Simulation summary

compound  symmetry  case  method  result
orthorhombic Cd₅MgTe₆  C222  shear strain of +3% between the [010] and [001] directions  DD-r2SCANH  calculated E_g 2.08 eV
tetragonal SnCuTi₂  P4/mmm  -  optPBE-vdW  mean atomic volume 16.9 Å³ per atom
trigonal PbTl₂Cl₆  P-3m1  -  r²SCAN  calculated minimum direct band gap 1.540 eV
cubic NbTl₃Se₄  I-43m  -  HSE06  formation enthalpy -0.68 eV per atom